crystal; symmetry; case; theory; remark; result
monoclinic ZrO₂ of space group P21/c doped with La at a 6.25% cation-site fraction and H at a 3.12% anion-site fraction; -; stress-free, one quasi-random Zr30La2O62H2 cell; r²SCAN+rVV10; -; "mean static dielectric constant at fixed strain 20.5; smallest principal component of the clamped static dielectric tensor 16.9; middle principal static relative permittivity at fixed strain 21.5; largest principal low-frequency dielectric constant, clamped (fixed strain) 23.0"
F in place of one Pd atom 2.3 Å below the Pd(111) surface; -; -; BEEF-vdW on rescaled rev-vdW-DF2 geometries; the same calculation in rev-vdW-DF2 missed its lab check on pure metals; "energy to replace one palladium atom with fluorine, referred to gaseous HF less half a molecule of H₂ and to solid palladium 2.53 eV; impurity segregation energy, E(this site) − E(same site type 4.5 Å deep) 0.03 eV"
amorphous InGaO_x (In/Ga = 3/1); -; "Ga atom (neighbours O at 1.80, 1.87 and 1.87 Å; nearest metal In at 3.04 Å; 1.69 Å from the defect) with the most spin in its sphere at an O vacancy (charge +1; the missing O was bonded to 1 In and 2 Ga; nearest metals Ga at 1.7 Å, In at 2.1 Å, Ga at 2.4 Å, Ga at 2.7 Å and Ga at 3.5 Å)"; DFT (r2SCAN); "not checked against measurements; a learned potential made the glass; this method's Ga and In couplings were 30 to 70% too small in two measured radicals; the isotropic part lacks core polarization; this form is never the stable one in HSE06"; "A_iso(⁶⁹Ga) 1205 MHz; principal hyperfine parameter A_ii(⁶⁹Ga), smallest by absolute value 1145 MHz; intermediate-magnitude principal component of the gallium-69 hyperfine interaction 1149 MHz; ⁶⁹Ga hyperfine tensor eigenvalue of greatest magnitude 1320 MHz"
NbRh; Pmma; -; r²SCAN + SOC; "not checked against measurements; the lattice has imaginary phonons at 295 K in one or more functionals"; "Sharvin conductance per unit area through the (111) plane 1.02 ×10¹⁵ S/m²; ballistic conductance per area, mean over all planes 0.913 ×10¹⁵ S/m²"
anatase TiO2 with 1 Mg for Ti and 2 Ta for Ti in 8 formula units; -; lowest arrangement found, stress-free; DFT (PBEsol); "the same calculation in r2SCAN+rVV10 missed its lab check; these methods wrongly put other TiO2 phases below rutile"; relative phase energy E − E(rutile) -42.0 meV per formula unit
hydrogen-passivated silicon (001) 2×1 surface with one Ge neighbour in the top layer, at the nearest equivalent site not bonded to the reaction site; -; reaction H* + H* → H2(g) (recombinative desorption) at the two atoms of one dimer (Si-H and Si-H), 2.36 nm² cell; HSE06-D3(BJ)//r²SCAN+rVV10; not checked against measurements; "reaction energy with products at infinite separation 2.20 eV; E_rxn, adsorbed final state, no desorption 2.12 eV; desorption energy E_des (gaseous product) 0.08 eV"
gaseous SF5Cl⁻; -; doublet, anion of: chloropentafluorosulfur; ωB97X-D3(BJ); -; "highest F Hirshfeld spin population 0.08; Hirshfeld spin density on Cl 0.43"
gas-phase reaction WO2I2 + NH3 → WO2I(NH2) + HI; -; -; r²SCAN-D4//PBE0-D3(BJ); "not checked against measurements; the barrier from the reactants' complex may be much higher"; ΔH‡ (298 K), one step, relative to separated reactants 56.0 kJ mol⁻¹
ordered Hf₀.₅Zr₀.₅O₂; No. 7; Hᵢ-F_{O}, an ordered alloy, in its lowest form at each charge; DD-r²SCAN; not checked against measurements; "minimum eigenvalue of the elastic dipole tensor P(q = -2), electron chemical potential at the VBM (positive for a defect that expands the host) 0.0 eV; elastic dipole P_mid (intermediate eigenvalue, positive for outward expansion of the crystal), charge -2, E_F = VBM 9.9 eV; highest elastic dipole principal value for the defect with charge -2, Fermi level at the top of the valence band (expansion positive) 19.6 eV"
amorphous InGaZnO₄ cooled from the melt at 3 K/ps; -; "Zn atom (bonded to 4 O; 3.79 Å from the defect) at an O vacancy holding one H (charge -1; as H on metal; the missing O was bonded to 3 Ga; nearest metals Ga at 1.9 Å, Ga at 2.4 Å, Ga at 2.5 Å, Ga at 2.7 Å and Zn at 3.4 Å)"; LAK on r²SCAN geometries; "such values missed their lab check; a learned potential made the glass; it may ionize in a larger cell; metals trap two of the electrons, and in HSE06 such forms are almost never as stable as charge +1; the sign means little, as η is near 1"; QCC C_Q for Zn-67 -13.7 MHz
single Ti atom adsorbed on Ta(110); -; -; DFT (PBEsol); "the same calculation in r2SCAN+rVV10 missed its lab check on metal adatoms; functionals disagree on its spin"; atomic adsorption energy with respect to the isolated atom (negative means binding) -5.383 eV
hydroxylated monoclinic ZrO2(-111), with 4.5 bridging OH per nm²; -; reaction OH* + CF3COOH → O2CCF3* + H2O (surface group's replacement), 1.33 nm² cell; r²SCAN+rVV10; the product isn't quite the equation's; change in zero-point energy from the separated reactants to the separated products -0.09 eV
pair of neutral P and Hg atoms in vacuum; -; lowest electronic state found, spin-unrestricted; scalar-relativistic r²SCAN; -; "expectation value of the S² operator with the atoms 0.25 Å apart 0.76; expectation value of the S² operator with the atoms 0.3 Å apart 0.76; expectation value of the S² operator with the atoms 0.35 Å apart 0.75; expectation value of the S² operator with the atoms 0.4 Å apart 0.75; expectation value of the S² operator with the atoms 0.45 Å apart 0.75; expectation value of the S² operator with the atoms 0.5 Å apart 0.75"
wurtzite AlN with 8.33% Lu on the cation sublattice; -; (0001) film at -1% biaxial strain, one quasi-random Al44Lu4N48 cell; HSE06 on r²SCAN+rVV10 geometries; this method missed its lab check; computed VBM–CBM gap (counting any defect levels) 5.27 eV
amorphous GaZnO_x (Ga/Zn = 1/2); -; "O atom (bonded to 1 Ga and 3 Zn; 2.86 Å from the defect) at an O vacancy holding one H (charge -1; as H on metal; the missing O was bonded to 1 Ga and 3 Zn; nearest metals Zn at 1.5 Å, Zn at 1.6 Å, Zn at 1.8 Å, Zn at 2.0 Å and Zn at 3.3 Å)"; HSE06 on r²SCAN geometries; "such values missed their lab check; a learned potential made the glass; metals trap two of the electrons, and in HSE06 such forms are almost never as stable as charge +1"; ¹⁷O NMR quadrupolar coupling parameter C_Q 4.12 MHz
α-quartz SiO₂; -; C_{O}-B_{Si}, in its lowest form at each charge; DD-r²SCAN; "the supercell may bias an open shell's anisotropy; not checked against measurements"; "minimum eigenvalue of the elastic dipole tensor P(q = -1), electron chemical potential at the VBM (positive for a defect that expands the host) -3.0 eV; elastic dipole P_mid (intermediate eigenvalue, positive for outward expansion of the crystal), charge -1, E_F = VBM -1.8 eV; highest elastic dipole principal value for the defect with charge -1, Fermi level at the top of the valence band (expansion positive) 3.5 eV"